Zr5Sc2O13 (P1, no. 1)
functional: r2SCAN meta-GGA
B0: 207 GPa

ThSbSe (P4/nmm, no. 129)
functional: r2SCAN+rVV10
B0: 87 GPa

Zn2PdCa3 (Pnma, no. 62)
functional: r2SCAN meta-GGA
B0: 37 GPa

SbTe (P-3m1, no. 164)
functional: r2SCAN+rVV10
B0: 33 GPa

KSbS2 (C2/c, no. 15)
functional: r2SCAN+rVV10
B0: 21 GPa

InSiTe3 (R-3, no. 148)
functional: r2SCAN+rVV10
B0: 27 GPa

SbSeS5 (P1, no. 1)
functional: r2SCAN+rVV10
B0: 9 GPa

SrCrO4B (Pnma, no. 62)
functional: r2SCAN+U
B0: 132 GPa

BeAg2GeS4 (I-4, no. 82)
functional: r2SCAN+rVV10
B0: 74 GPa

InSmBa2Se5 (Cmc21, no. 36)
functional: r2SCAN+rVV10
B0: 40 GPa

ZnThGe2 (I4/mmm, no. 139)
functional: r2SCAN+rVV10
B0: 99 GPa

Bi2GeTe4 (R-3m, no. 166)
functional: r2SCAN+rVV10
B0: 32 GPa

Al2InP3 (Imm2, no. 44)
functional: r2SCAN meta-GGA
B0: 83 GPa

CoMnGe (P63mc, no. 186)
functional: r2SCAN meta-GGA
B0: 132 GPa

Ni5Fe4 (I4/mmm, no. 139)
functional: r2SCAN meta-GGA
B0: 198 GPa

MnAl2Si (P42nm)
functional: r2SCAN meta-GGA
B0: 119 GPa

InZnAgSe3 (I-42d, no. 122)
functional: r2SCAN+rVV10
B0: 59 GPa

Hg3SeS2 (Imm2)
functional: r2SCAN+rVV10
B0: 58 GPa

Zr3C2S (P63/mmc, no. 194)
functional: r2SCAN meta-GGA
B0: 187 GPa

Ca2NiO6H6 (P21/c, no. 14)
functional: r2SCAN+U
B0: 62 GPa

CrP3O9 (Cc, no. 9)
functional: r2SCAN+U
B0: 68 GPa

ZrNi2Ge (P63/mmc, no. 194)
functional: r2SCAN meta-GGA
B0: 176 GPa

V3Ti2C4 (C2/m, no. 12)
functional: r2SCAN meta-GGA
B0: 235 GPa

La2Sr2O5 (Cmce, no. 64)
functional: r2SCAN meta-GGA
B0: 109 GPa